DFT results

crystal  case  theory  remark  result
C on O's site with added H near the interface of amorphous SiO2 on amorphous InGaZnO4 (model 2)  6.6 Å into the amorphous InGaZnO4 from interface 1  HISS  one site in one model; a metastable level in HSE06; the glass itself may hold the carrier; includes a wider rearrangement of the stack; the same calculation in HSE06 missed its lab check  transition level above valence band of amorphous InGaZnO4 (+2/+1) 2.74 eV
V_O+H+F near the interface of amorphous Al2O3 on amorphous InGaZnO4  5.1 Å from interface 1 on the amorphous Al2O3 side  HSE06  one site in one model; one charge is only metastable; this method missed its lab check  transition level above valence band of amorphous InGaZnO4 (+2/+1) 5.71 eV; transition level above valence band of amorphous InGaZnO4 (+2/0) 3.57 eV
V_O + 2 F near the a-HfO2/a-InGaZnO4 interface  2.0 Å from interface 2 on the amorphous InGaZnO4 side  HSE06  one site in one model; a metastable level; the glass itself may hold the carrier; the defect moves or rebonds away from this site; involves a charge at which the stack's own anions bond to each other; this method missed its lab check  transition level above valence band of amorphous InGaZnO4 (+2/+1) 1.98 eV